Within PBEsol on HSE06 geometries, Ru replacing Ti in rutile (TiO2) (charge -1, spin 1/2, about D2h symmetry, nucleus: Ti with 6 O at 1.94 to 2.01 Å, 3.57 Å from the atom with the most spin, mean of 4 alike) (remark: hardly checked against measurements for such a metal) is found to have an isotropic part of the ⁴⁷Ti hyperfine tensor of 0.86 MHz and a ⁴⁷Ti anisotropic hyperfine coupling b (A∥ = a + 2b) of 0.29 MHz.
Ti replacing Si next to S replacing C in 4H-SiC in P63mc (4H polytype, charge +1, spin 1/2, on the quasi-cubic site of C and the quasi-cubic site of Si, about Cs symmetry, nucleus: Ti with 4 C at 1.97 to 2.40 Å, 1 S at 2.39 Å and 1 Si at 2.64 Å, part of the defect and with the most spin) was studied in r2SCAN on HSE06 geometries (remark: transition-metal guests' couplings missed their lab check; not fully relaxed; much of the isotropic part may be the PAW potential's error; the orbital term is left out, and may be large; in a test radical the isotropic part was over 25% off the all-electron value), where its isotropic part of the ⁴⁷Ti hyperfine tensor equals 20.1 MHz.
C on O's site next to Ti on Hf's site in monoclinic HfO2 in P21/c (charge +1, spin 1/2, on the O site with 3 Hf at a mean 2.08 Å, about C1 symmetry, nucleus: Ti with 1 C at 1.96 Å and 6 O at 1.99 to 2.23 Å, part of the defect, 1.96 Å from the atom with the most spin) was studied in r2SCAN on HSE06 geometries (remark: transition-metal guests' couplings missed their lab check; this charge is never the stable one; much of the isotropic part may be the PAW potential's error; the orbital term is left out, and may be large; in a test radical the isotropic part was over 25% off the all-electron value), where its isotropic part of the ⁴⁷Ti hyperfine tensor equals 0.95 MHz.